Task: estimate the HSE06 result for Al$_8$O$_7$Cl$_8$ [Pmm2, orthorhombic].
Answer: calculated band gap 3.9 eV

Q: What does HSE06 give for BiScTe$_3$ [R3m, rhombohedral]?
A: The calculated band gap is 1.3 eV.

Task: estimate the r2SCANh result for Zn$_{15}$Sn$_{16}$GeAs$_8$P$_{24}$ [P1, triclinic].
Answer: calculated band gap 0.4 eV

Task: estimate the HSE06 result for potassium lanthanum fluoride [Pnma, orthorhombic].
Answer: calculated band gap 9.4 eV

Q: What does HSEsol give for HfZrN$_2$IBr [Pm, monoclinic]?
A: The calculated band gap is 2.7 eV.

Q: What does HSE06 give for BeSi4O9 [C2]?
A: The calculated band gap is 7.7 eV.

Task: estimate the r2SCAN result for SnV4O12 [P-1].
Answer: calculated band gap 2.5 eV

Q: What does r2SCAN give for Rh$_5$Cu [P4/mmm, tetragonal]?
A: The calculated band gap is 0.0 eV.